Simulation summary

At the RPBE level, cobalt diffusing along a symmetric Σ3 (112)[1-10] tilt boundary in FCC copper (remark: the same calculation in r2SCAN missed its lab check) shows an energy of substitutional Co relative to the lowest-energy Co configuration there of 0.00 eV.

According to PBEsol, bulk diffusion of Co in fcc Ir (remark: the same calculation in r2SCAN missed its lab check) has an energy of substitutional Co relative to the lowest-energy Co configuration there of 0.00 eV and an excess energy of the Co_Ir–V_Ir defect complex over the most favorable Co state there of 1.91 eV.